MnFe2CoNi (#42), +2% uniaxial strain along [010], other dimensions held / HSE06 / theoretical band gap 0.00 eV
ordered Cd0.75Zn0.25S0.25Se0.75 (#156), +0.75% uniaxial strain along [1-100] / r2SCAN / theoretical band gap 1.04 eV
ordered Mg0.125Cd0.75Zn0.125S (#111), at 4 GPa / HSE06 / theoretical band gap 2.70 eV
ordered Hg0.75Cd0.25S (#38) / B1WC / theoretical band gap 0.73 eV
C14H12Cl6Si2 (#2), at 1 GPa / DD-PBE0 / theoretical band gap 6.54 eV
CaLaBiZrO6 (#146) / HSE06 / theoretical band gap 4.65 eV
HfAsO4F (#12) / vdW-DF2 / theoretical band gap 4.58 eV
GaAl2N2As (#156), +0.75% biaxial strain in the (10-10) plane / HSE06 / theoretical band gap 0.00 eV